PdPt3Si2 (Cm, No. 8) / DFT-HSE06 / calculated Eg: 0.00 eV
AlGa5P2As4 (R3, No. 146), uniaxial [1-100] strain of +3.6% / DFT-PBEsol / E(ε) − E(0): 9.826 meV/atom / uniaxial stress (tension positive): 3.927 GPa
Sc2S (P63/mmc), on the lattice of Sc2Se / WC / DOS near EF (about ±0.2 eV): 1.746 states/eV per atom
TaErBa2O6 (Fm-3m, No. 225) / LDA+U / largest local magnetic moment (spin contribution): 2.937 Bohr magnetons
ZnCo4 (I4/m, No. 87) / DFT-r2SCAN / net spin moment: 1.39 μB/atom
Al4IrSrSi2 (P4/mmm, No. 123), at the lattice parameters of CaIrAl4Si2 / r2SCAN+SOC / DOS near EF (about ±0.2 eV): 0.187 states/eV per atom
CuSrGe (P-6m2, No. 187) / DFT-PBEsol / phonon-induced electrical resistivity parallel to the basal plane at 300 K: 17.43 micro-ohm cm / phonon-limited resistivity along the c axis at 300 K: 107.7 micro-ohm cm / electron-phonon mass enhancement parameter λ: 0.451 / electronic mean free path at T = 300 K: 5.977 nm
K3PS3 (R3m, No. 160) / evGW0@r2SCAN / calculated lowest direct bandgap: 5.037 eV
ZnCd3Te4 (Amm2) / SOGGA11 / volume: 38.3 A^3/atom
PdBaN (P42/mmc, No. 131) / DFT-PBEsol / C33: 112.7 GPa / C44: 30.22 GPa / polycrystalline Poisson's ratio ν (Hill average): 0.317 / longitudinal wave speed cL in a polycrystal: 4.461 km s⁻¹ / speed of sound (shear waves, polycrystal): 2.310 km s⁻¹ / Debye temperature (elastic): 282.1 K
Ag4PdCa (F-43m, No. 216) / DFT-r2SCAN / volume: 19.2 A^3/atom
SrAuGe3 (I4mm) / SOGGA / formation energy per atom: -0.48 eV atom⁻¹